crystal, system, theory, remark, result
non-crystalline In–Ga–Zn oxide with [In]:[Ga]:[Zn] = 1:3:2, "Zn atom (bonded to 4 O; 2.35 Å from the defect) at interstitial H (charge +1; as a hydroxyl; nearest metals Zn at 2.2 Å, Zn at 2.4 Å, Ga at 2.4 Å, Zn at 2.5 Å and Zn at 2.5 Å)", HSE06 on r2SCAN geometries, such values missed their lab check; a learned potential made the glass, ⁶⁷Zn NMR quadrupolar coupling parameter C_Q -7.0 MHz
gaseous Ga(CH2SiMe3)Cl2, name: dichloro(trimethylsilylmethyl)gallium, r2SCAN-D4//ωB97X-D3(BJ), not checked against measurements, IP_ad 9.11 eV; adiabatic EA 1.33 eV; first VDE of the corresponding monoanion 2.42 eV
"Mo(110), with half a layer of O in threefold hollows (2×1)", "intact adsorbed CF3COOH, coverage 0.89 per nm²", r2SCAN on r2SCAN+rVV10 geometries, "at best metastable, as a reacted form is lower", work function Φ of the adsorbate/substrate system 4.91 eV
amorphous InGaZnO4 (cooled at 3 K/ps), "O atom (neighbours Ga at 1.87 Å (which has 4 O), In at 2.13 Å (5 O), Zn at 2.15 Å (5 O), In at 2.55 Å (6 O); 3.91 Å from the defect) at interstitial H (charge -1; as H on metal; nearest metals Zn at 1.6 Å, Zn at 1.8 Å, Ga at 3.0 Å, Zn at 3.4 Å and Zn at 3.4 Å)", LAK ΔSCF on r2SCAN geometries, "not checked against measurements; a learned potential made the glass; usually not the lowest form at this charge; includes a lasting rearrangement of the glass; without the cell's charged background, about 0.2 eV higher per unit of positive charge", core-electron binding energy shift ΔCEBE of O 1s from the O mean in the defect-free film -0.18 eV
gaseous RhH(CO)4, name: tetracarbonylhydridorhodium, r2SCAN-D4//ωB97X-D3(BJ), not checked against measurements, VIE 9.09 eV; IP_ad 8.32 eV; AEA with rearrangement upon electron attachment 0.92 eV; vertical detachment energy (VDE) of the structurally rearranged anion 2.03 eV
a-Si₃N₄ with an areal density of 4.3 per nm² for NH₂ and 4.3 per nm² for NH, "reaction N-H* + Ru(tmm)(CO)3 → N-Ru(CO)3(tmm·H)* (Ru(tmm)(CO)3 = tricarbonyl(trimethylenemethane)ruthenium) at a full inhibitor layer of dichlorodimethylsilane (bound by SiMe2Cl2 + H* → SiC2H6Cl* + HCl; 2.6 per nm²), in-plane cell area 1.16 nm²", rev-vdW-DF2//r2SCAN+rVV10, not checked against measurements; its edge-sharing tetrahedra may be unusually reactive; one patch of a glass that a learned potential made; the slab has a lower form, reaction energy from the separated reactants to the adsorbed products 2.20 eV
zinc blende Al0.83Sc0.17N with Gd on 12.5% of the cation sites, "stress-free, one quasi-random Al34Sc8Gd6N48 cell", DFT-LDA, not checked against measurements, relative energy (wurtzite phase = 0) 91.4 meV per formula unit
"NH adsorbed on TiN(111), with a full layer of NH in the places of the next N", associative (non-dissociative) adsorption at 1.08 nm⁻², r2SCAN+rVV10, an idealized termination; a bond of the surface opens, "E_def,surf 3.13 eV; deformation energy of the adsorbate 0.02 eV; interaction energy of the strained adsorbate and surface in the distortion/interaction analysis -5.98 eV; non-local van der Waals contribution to the adsorption energy 0.02 eV; ZPE change on adsorption 0.14 eV; highest harmonic wavenumber of the adsorbate 3583 1/cm"